{"formula": "CaZn2Cu3", "sg": "Cmmm", "case": "+3% uniaxial strain along [100], other dimensions held", "xc": "DFT (PBE)", "remark": "doubtful: the k-mesh, or the interpolation on it, may be too coarse", "density of states N(E) averaged over approximately EF ± 0.2 eV [states/eV per atom]": 0.448}
{"formula": "MgCuPBr", "sg": "P4/mmm", "xc": "DFT-LDA", "density of states N(E) averaged over approximately EF ± 0.2 eV [states/eV per atom]": 0.565, "Fermi-surface average of vF [10⁵ m/s]": 4.462}
{"formula": "B2 IrAl", "xc": "DFT (PBEsol)", "remark": "doubtful", "density of states N(E) averaged over approximately EF ± 0.2 eV [states/eV per atom]": 0.271}
{"formula": "VCoAg", "sg": "No. 44", "case": "+3% equibiaxial strain in (001), other strain components zero", "xc": "LAK", "remark": "doubtful", "density of states N(E) averaged over approximately EF ± 0.2 eV [states/eV per atom]": 0.925, "Fermi-surface average of vF [10⁵ m/s]": 1.863}